First-principles data

[r2SCAN+rVV10 with HSE06 band edges] SrCa2Se3 (P-3m1), Sr vacancy: (1-/2-) CTL above the VBM = 0.82 eV, (1-/2-) CTL below the CBM = 2.15 eV
[r2SCAN+U] SrCoGe2O6 (11-1) (C2/c), outermost layer SrO, subsurface O: energy of filled surface states above the top of the valence band = 0.25 eV, scalar surface stress ½ Tr f (positive if tensile) = 0.0 N/m
[DFT-HSE06] Ag2CdO4 (I41/a), N on O's site: (0/1-) CTL above the VBM = 2.02 eV, (0/1-) CTL below the CBM = 0.13 eV
[r2SCAN+rVV10] CuSO3 (C2/m): layer-to-layer distance in the crystal = 5.98 Å, min. interlayer contact length = 3.20 Å